With PBEsol+D3(BJ), we obtain for Hg2Zn2Se2TeS (R3m) (remark: doubtful: the cell and its end members may not have kept one structure) a mixing enthalpy with respect to R3m HgZnSeTe and R3m HgZnSeS of 18.08 meV/atom.